Sr-La-Pd-In compound Sr<sub>9</sub>LaPd<sub>4</sub>In<sub>2</sub> in #1, dopants on nearby sites by DFT (PBEsol) -> density of states within about 0.4 eV of the Fermi level 0.651 states/eV per atom